{"formula": "PbBi2Te4", "sg": "R-3m", "case": "(0001) surface", "xc": "HSE06, as a correction to r2SCAN+rVV10", "ionisation energy by HSE06 [eV]": 5.09, "electron affinity by HSE06 at the most stable face [eV]": 4.31}